DFT results

Crystal, Case, Method, Remark, Result
an N vacancy with added H near the interface of SiO2 on the polar faces of GaN, "5.9 Å into the GaN from interface 2, the N face, (000-1), of GaN against SiO2", HSE, one site in one model; the passivant doesn't stay bonded at the defect; its depth differs with its charge, "net spin moment (charge state +3) 1 μB; length of the H atom's shortest bond, to N (charge state +3) 1.020 Å; intrinsic atomic orbital (IAO) charge of the H atom (charge state +3) 0.27 e; largest Hirshfeld spin of one atom, on Ga (charge state +3) 0.18 μB"
Si dangling bond (backed by two O and one Si) with B in place of the Si near the interface of SiO2 on Si(111), "depth in a-SiO2 = 1.4 Å, relative to interface 1", HSE, one site in one model; its depth differs with its charge, "net spin moment (charge state +2) 0.00 μB; length of the B atom's shortest bond, to O (charge state +2) 1.334 Å; intrinsic atomic orbital (IAO) charge of the B atom (charge state +2) 0.76 e"
interstitial H near the interface of nitrided SiO2 on 4H-SiC(11-20), "on the a-SiO2 side, 2.1 Å from interface 1, bonds: 1 N at charge +1, 1 Si at charge -1", HSE, one site in one model, "net spin moment (charge state -1) 0.00 μB; length of the H atom's shortest bond, to Si (charge state -1) 1.496 Å; intrinsic atomic orbital (IAO) charge of the H atom (charge state -1) -0.24 e"
O vacancy with added NH near the interface of amorphous HfO2 on amorphous SiO2, "depth in a-HfO2 = 0.3 Å, relative to interface 1", HSE, one site in one model, "net spin moment (charge state -1) 1 μB; largest Hirshfeld spin of one atom, on Hf (charge state -1) 0.32 μB"
Si dangling bond (backed by three Si) with added S near the interface of SiO2 on Si0.75Ge0.25(001) strained to Si, "depth in Si0.75Ge0.25 = 0.8 Å, relative to interface 2", HSE, one site in one model; the passivant also bonds to other atoms; the defect moves or rebonds away from this site, "net spin moment (charge state 0) 1 μB; length of the S atom's shortest bond, to Si (charge state 0) 2.125 Å; intrinsic atomic orbital (IAO) charge of the S atom (charge state 0) -0.35 e; largest Hirshfeld spin of one atom, on Si (charge state 0) 0.51 μB"
an O vacancy with added F near the interface of SiO2 on Si0.5Ge0.5(001) strained to Si, 0.3 Å into the Si0.5Ge0.5 from interface 1, HSE, one site in one model, "net spin moment (charge state 0) 1 μB; length of the F atom's shortest bond, to Si (charge state 0) 1.607 Å; intrinsic atomic orbital (IAO) charge of the F atom (charge state 0) -0.53 e; largest Hirshfeld spin of one atom, on Si (charge state 0) 0.48 μB"
H-decorated O vacancy near the interface of amorphous HfO2 on amorphous Al2O3, "depth in a-HfO2 = 0.9 Å, relative to interface 1", HSE, one site in one model; the passivant doesn't stay bonded at the defect, "net spin moment (charge state +2) 1 μB; length of the H atom's shortest bond, to O (charge state +2) 0.978 Å; intrinsic atomic orbital (IAO) charge of the H atom (charge state +2) 0.37 e; largest Hirshfeld spin of one atom, on Hf (charge state +2) 0.54 μB"
"an As dangling bond (backed by one Al, one Ga and one In) with added Cl near the interface of Al2O3 on As-terminated In0.5Ga0.5As(001)", "1.1 Å into the In0.5Ga0.5As from interface 1, the upper As-terminated (001) face of In0.5Ga0.5As against Al2O3", HSE, one site in one model; the passivant doesn't stay bonded at the defect; the defect moves or rebonds away from this site, "net spin moment (charge state 0) 0.00 μB; length of the Cl atom's shortest bond, to Al (charge state 0) 2.298 Å; intrinsic atomic orbital (IAO) charge of the Cl atom (charge state 0) -0.30 e"
an O vacancy with added H near the interface of amorphous SiO2 on β-Ga2O3(-201), 1.0 Å into the β-Ga2O3 from interface 1, HSE, one site in one model; the passivant doesn't stay bonded at the defect; its depth differs with its charge, "net spin moment (charge state +3) 0.00 μB; length of the H atom's shortest bond, to O (charge state +3) 0.968 Å; intrinsic atomic orbital (IAO) charge of the H atom (charge state +3) 0.44 e"
substitutional Ga on an Si site near the amorphous SiO2/amorphous InGaZnO4 interface, "at a depth of 1.3 Å in amorphous SiO2 from interface 1, 4-fold coordinated by O", HSE, one site in one model, "net spin moment (charge state +1) 0.00 μB; length of the Ga atom's shortest bond, to O (charge state +1) 1.750 Å; intrinsic atomic orbital (IAO) charge of the Ga atom (charge state +1) 1.16 e"
Ga vacancy near the interface of coherently strained Al0.25Ga0.75N on GaN(0001), "1.6 Å deep on the Al0.25Ga0.75N side of interface 1 with Ga-polar (0001) GaN, 4 N neighbours", HSE, one site in one model, "net spin moment (charge state -1) 2 μB; shortest distance across the vacancy, N-N (charge state -1) 3.48 Å; largest Hirshfeld spin of one atom, on N (charge state -1) 0.74 μB"